Computed values

Q: What does PBEsol give for TiNbNi (I4mm)?
A: The elastic constant C13 is 167.2 GPa, the elastic constant C33 is 219.0 GPa, the elastic constant C44 is 70.65 GPa, the Drude plasma energy (mean over directions) is 4.466 eV, the Drude plasma energy (in the basal plane) is 4.426 eV and the Drude plasma energy (along c) is 4.543 eV.

Q: What does PBEsol give for PdRhTa2 (P4/mmm)?
A: The elastic constant C13 is 175.2 GPa, the elastic constant C33 is 392.4 GPa, the elastic constant C44 is 127.5 GPa, the Drude plasma energy (mean over directions) is 6.321 eV, the Drude plasma energy (in the basal plane) is 6.444 eV and the Drude plasma energy (along c) is 6.069 eV.

Q: What does PBEsol give for Pt2CuIn (I4/mmm)?
A: The elastic constant C13 is 172.7 GPa, the elastic constant C33 is 252.7 GPa, the elastic constant C44 is 74.85 GPa, the Drude plasma energy (mean over directions) is 6.960 eV, the Drude plasma energy (in the basal plane) is 6.237 eV and the Drude plasma energy (along c) is 8.218 eV.

Q: What does PBEsol give for iron thiogallate (FeGa2S4) (P-42m) (remark: not the ground state)?
A: The elastic constant C13 is 38.12 GPa, the elastic constant C33 is 77.84 GPa, the elastic constant C44 is 40.20 GPa, the largest spin moment on one atom is 3.103 μB, the Poisson's ratio (Hill average) is 0.263 and the longitudinal speed of sound in a polycrystal is 4.962 km/s.

Q: What does PBEsol give for HfTiMoPt (P4mm)?
A: The elastic constant C13 is 130.8 GPa, the elastic constant C33 is 323.2 GPa, the elastic constant C44 is 57.74 GPa, the Poisson's ratio (Hill average) is 0.343, the longitudinal speed of sound in a polycrystal is 4.664 km/s and the transverse speed of sound in a polycrystal is 2.282 km/s.

Q: What does PBEsol give for ScZnSe2 (P4/mmm)?
A: The elastic constant C13 is 46.32 GPa, the elastic constant C33 is 132.6 GPa, the elastic constant C44 is 15.56 GPa, the Drude plasma energy (mean over directions) is 5.040 eV, the Drude plasma energy (in the basal plane) is 5.446 eV and the Drude plasma energy (along c) is 4.108 eV.

Task: estimate the PBEsol result for CuIr2W (I4/mmm).
Answer: elastic constant C13 272.5 GPa, elastic constant C33 475.1 GPa, elastic constant C44 165.4 GPa, Poisson's ratio (Hill average) 0.318, longitudinal speed of sound in a polycrystal 5.165 km/s and transverse speed of sound in a polycrystal 2.671 km/s

Q: What does PBEsol give for Zn2Nb (P6/mmm)?
A: The elastic constant C13 is 93.89 GPa, the elastic constant C33 is 252.5 GPa, the elastic constant C44 is 110.0 GPa, the Drude plasma energy (mean over directions) is 3.312 eV, the Drude plasma energy (in the basal plane) is 2.066 eV and the Drude plasma energy (along c) is 4.937 eV.

Q: What does rVV10 give for Sc2H2FBr3 (P3m1)?
A: The elastic constant C13 is 10.60 GPa, the elastic constant C33 is 39.19 GPa, the elastic constant C44 is 6.84 GPa and the Poisson's ratio (Hill average) is 0.288.

Q: What does BEEF-vdW give for BaYSe2F (P4/mmm)?
A: The elastic constant C13 is 14.86 GPa, the elastic constant C33 is 135.2 GPa, the elastic constant C44 is 18.61 GPa, the Poisson's ratio (Hill average) is 0.259, the longitudinal speed of sound in a polycrystal is 4.404 km/s and the transverse speed of sound in a polycrystal is 2.512 km/s.

Task: estimate the PBEsol result for ZrHfN (P3m1).
Answer: elastic constant C13 96.79 GPa, elastic constant C33 331.2 GPa, elastic constant C44 35.47 GPa, Drude plasma energy (mean over directions) 4.073 eV, Drude plasma energy (in the basal plane) 3.923 eV and Drude plasma energy (along c) 4.357 eV

Q: What does optB88-vdW+U give for zinc indium selenide (ZnIn2Se4) (P-42m)?
A: The elastic constant C13 is 30.24 GPa, the elastic constant C33 is 52.26 GPa, the elastic constant C44 is 27.99 GPa, the Poisson's ratio (Hill average) is 0.281, the longitudinal speed of sound in a polycrystal is 3.476 km/s and the transverse speed of sound in a polycrystal is 1.919 km/s.

Task: estimate the HSE06 result for ZnInZr2 (P4/mmm).
Answer: elastic constant C13 83.77 GPa, elastic constant C33 140.3 GPa, elastic constant C44 70.79 GPa, Poisson's ratio (Hill average) 0.334, longitudinal speed of sound in a polycrystal 4.513 km/s and transverse speed of sound in a polycrystal 2.253 km/s

Q: What does PBEsol give for ordered Ga0.2Al0.8P (I-4)?
A: The elastic constant C13 is 65.28 GPa, the elastic constant C33 is 129.2 GPa, the elastic constant C44 is 60.97 GPa, the Poisson's ratio (Hill average) is 0.270, the Vickers hardness (empirical estimate) is 7.104 GPa and the longitudinal speed of sound in a polycrystal is 7.427 km/s.

Task: estimate the PBEsol result for YLaSeS (R3m).
Answer: elastic constant C13 75.27 GPa, elastic constant C33 117.3 GPa, elastic constant C44 70.22 GPa, Drude plasma energy (mean over directions) 3.958 eV, Drude plasma energy (in the basal plane) 4.426 eV and Drude plasma energy (along c) 2.797 eV

Task: estimate the PBEsol result for ZrGaZn2 (I4/mmm).
Answer: elastic constant C13 72.73 GPa, elastic constant C33 128.2 GPa, elastic constant C44 25.50 GPa, Poisson's ratio (Hill average) 0.327, longitudinal speed of sound in a polycrystal 4.616 km/s and transverse speed of sound in a polycrystal 2.341 km/s

Q: What does PBEsol give for ordered Mg0.2Hg0.2Zn0.6Se (R3m)?
A: The elastic constant C13 is 37.97 GPa, the elastic constant C33 is 102.8 GPa, the elastic constant C44 is 17.94 GPa, the Poisson's ratio (Hill average) is 0.336, the longitudinal speed of sound in a polycrystal is 3.911 km/s and the transverse speed of sound in a polycrystal is 1.945 km/s.

Q: What does PBEsol give for GaZnSbTe (R3m)?
A: The elastic constant C13 is 26.20 GPa, the elastic constant C33 is 99.42 GPa, the elastic constant C44 is 24.11 GPa, the Poisson's ratio (Hill average) is 0.268, the longitudinal speed of sound in a polycrystal is 3.936 km/s and the transverse speed of sound in a polycrystal is 2.217 km/s.

Task: estimate the PBEsol result for YOsH6 (R-3m).
Answer: elastic constant C13 69.18 GPa, elastic constant C33 89.62 GPa, elastic constant C44 31.98 GPa, Poisson's ratio (Hill average) 0.388, longitudinal speed of sound in a polycrystal 3.818 km/s and transverse speed of sound in a polycrystal 1.632 km/s

Task: estimate the PBEsol result for Au2Co4MnMgN2 (I4/mmm).
Answer: elastic constant C13 115.0 GPa, elastic constant C33 307.3 GPa, elastic constant C44 67.16 GPa, largest spin moment on one atom 2.614 μB, Poisson's ratio (Hill average) 0.309 and longitudinal speed of sound in a polycrystal 5.408 km/s

Q: What does PBEsol give for IrIn2 (P4/mmm)?
A: The elastic constant C13 is 84.97 GPa, the elastic constant C33 is 223.7 GPa, the elastic constant C44 is 34.86 GPa, the Drude plasma energy (mean over directions) is 5.152 eV, the Drude plasma energy (in the basal plane) is 4.904 eV and the Drude plasma energy (along c) is 5.616 eV.

Q: What does HSE12s give for SnY2MgN4 (I-42m)?
A: The elastic constant C13 is 110.4 GPa, the elastic constant C33 is 141.2 GPa, the elastic constant C44 is 57.65 GPa, the Poisson's ratio (Hill average) is 0.353, the longitudinal speed of sound in a polycrystal is 6.000 km/s and the transverse speed of sound in a polycrystal is 2.860 km/s.

Q: What does PBEsol give for B2CS (I-42d)?
A: The elastic constant C13 is 107.8 GPa, the elastic constant C33 is 477.8 GPa, the elastic constant C44 is 250.2 GPa, the Poisson's ratio (Hill average) is 0.130, the longitudinal speed of sound in a polycrystal is 12.80 km/s and the transverse speed of sound in a polycrystal is 8.353 km/s.

Task: estimate the PBEsol result for Mg2SnSiN4 (I-42m).
Answer: elastic constant C13 114.8 GPa, elastic constant C33 234.0 GPa, elastic constant C44 107.8 GPa, Poisson's ratio (Hill average) 0.286, longitudinal speed of sound in a polycrystal 7.789 km/s and transverse speed of sound in a polycrystal 4.265 km/s

Task: estimate the LDA result for ordered Sr0.5Ca0.5Cl (R-3m).
Answer: elastic constant C13 32.27 GPa, elastic constant C33 51.94 GPa, elastic constant C44 3.87 GPa, Poisson's ratio (Hill average) 0.418, longitudinal speed of sound in a polycrystal 3.988 km/s and transverse speed of sound in a polycrystal 1.496 km/s

Task: estimate the PBEsol result for AlGa4AgSe8 (P-42m).
Answer: elastic constant C13 25.84 GPa, elastic constant C33 47.61 GPa, elastic constant C44 20.56 GPa, Poisson's ratio (Hill average) 0.282, longitudinal speed of sound in a polycrystal 3.564 km/s and transverse speed of sound in a polycrystal 1.963 km/s

Task: estimate the PBEsol result for Al5GaN5Sb (R3).
Answer: elastic constant C13 76.20 GPa, elastic constant C33 268.3 GPa, elastic constant C44 61.40 GPa, Poisson's ratio (Hill average) 0.281, longitudinal speed of sound in a polycrystal 7.451 km/s and transverse speed of sound in a polycrystal 4.109 km/s

Q: What does PBEsol give for ordered Mg0.2Hg0.2Zn0.6S (R3m)?
A: The elastic constant C13 is 45.95 GPa, the elastic constant C33 is 125.8 GPa, the elastic constant C44 is 21.19 GPa, the Poisson's ratio (Hill average) is 0.338, the longitudinal speed of sound in a polycrystal is 4.712 km/s and the transverse speed of sound in a polycrystal is 2.331 km/s.

Task: estimate the rVV10 result for Ba2TeI2 (R-3m).
Answer: elastic constant C13 13.15 GPa, elastic constant C33 21.40 GPa, elastic constant C44 9.06 GPa and Poisson's ratio (Hill average) 0.304

Task: estimate the PBEsol result for TaIrRhAl (I-4m2).
Answer: elastic constant C13 201.4 GPa, elastic constant C33 399.1 GPa, elastic constant C44 88.30 GPa, Drude plasma energy (mean over directions) 3.380 eV, Drude plasma energy (in the basal plane) 2.452 eV and Drude plasma energy (along c) 4.717 eV

Task: estimate the HSE06 result for RhCoZr2 (P4/mmm).
Answer: elastic constant C13 107.1 GPa, elastic constant C33 223.9 GPa, elastic constant C44 57.52 GPa, largest spin moment on one atom 1.872 μB, Poisson's ratio (Hill average) 0.340 and longitudinal speed of sound in a polycrystal 5.168 km/s

Q: What does PBEsol give for MgCa2S3 (P-3m1)?
A: The elastic constant C13 is 40.91 GPa, the elastic constant C33 is 118.5 GPa, the elastic constant C44 is 47.71 GPa, the Poisson's ratio (Hill average) is 0.236, the longitudinal speed of sound in a polycrystal is 6.760 km/s and the transverse speed of sound in a polycrystal is 3.973 km/s.